First-principles data

According to r2SCAN+D3(BJ), C10H6N2O4 (P-1) (remark: without LO-TO splitting) has a highest zone-center phonon frequency of 3271 cm-1.